Simulation summary

At the transition-state theory on PBE0-D3(BJ) level, the gas-phase reaction PH2(NHtBu) → PH + tBuNH2 (remark: not checked against measurements; the products need a change of spin) shows a lg(k∞/s⁻¹) at T = 200 °C of -11.1, a lg(k∞/s⁻¹) at T = 300 °C of -6.8 and a lg(k∞/s⁻¹) at T = 400 °C of -3.8.

At the transition-state theory on ωB97M-V//PBE0-D3(BJ) level, the gas-phase reaction SiH3(NHEt) → SiH2 + EtNH2 (remark: not checked against measurements) shows a lg(k∞/s⁻¹) at T = 200 °C of -19.0, a lg(k∞/s⁻¹) at T = 300 °C of -13.3 and a lg(k∞/s⁻¹) at T = 400 °C of -9.4.

According to transition-state theory on ωB97M-V//PBE0-D3(BJ), the gas-phase reaction Zr(MeCp)(OtBu)3 → Zr(MeCp)(OH)(OtBu)2 + Me2C=CH2 (remark: not checked against measurements) has a lg(k∞/s⁻¹) at T = 200 °C of -14.7, a lg(k∞/s⁻¹) at T = 300 °C of -9.8 and a lg(k∞/s⁻¹) at T = 400 °C of -6.4.

According to transition-state theory on ωB97M-V//PBE0-D3(BJ), the gas-phase reaction B(OiPr)3 → B(OH)(OiPr)2 + propene (remark: not checked against measurements) has a lg(k∞/s⁻¹) at T = 200 °C of -15.0, a lg(k∞/s⁻¹) at T = 300 °C of -9.9 and a lg(k∞/s⁻¹) at T = 400 °C of -6.3.

According to transition-state theory on PBE0-D3(BJ), the gas-phase reaction Ti(OiPr)4 → Ti(OH)(OiPr)3 + propene (remark: not checked against measurements) has a lg(k∞/s⁻¹) at T = 200 °C of -13.4, a lg(k∞/s⁻¹) at T = 300 °C of -8.6 and a lg(k∞/s⁻¹) at T = 400 °C of -5.2.

At the transition-state theory on ωB97M(2)//PBE0-D3(BJ) level, the gas-phase reaction PH2(hmds) → PH + SiMe3(NHSiMe3) (hmds: bis(trimethylsilyl)amido) (remark: not checked against measurements; the products need a change of spin) shows a lg(k∞/s⁻¹) at T = 200 °C of -11.9, a lg(k∞/s⁻¹) at T = 300 °C of -7.5 and a lg(k∞/s⁻¹) at T = 400 °C of -4.3.

According to transition-state theory on CCSD(T)//PBE0-D3(BJ), the gas-phase reaction SnMe3(NHMe) → SnHMe3 + HN=CH2 (remark: not checked against measurements) has a lg(k∞/s⁻¹) at T = 200 °C of -16.3, a lg(k∞/s⁻¹) at T = 300 °C of -11.2 and a lg(k∞/s⁻¹) at T = 400 °C of -7.6.

According to transition-state theory on ωB97M-V//PBE0-D3(BJ), the gas-phase reaction Si(NHiPr)(NMe2)3 → SiH(NMe2)3 + HN=CMe2 (remark: not checked against measurements) has a lg(k∞/s⁻¹) at T = 200 °C of -21.4, a lg(k∞/s⁻¹) at T = 300 °C of -15.4 and a lg(k∞/s⁻¹) at T = 400 °C of -11.2.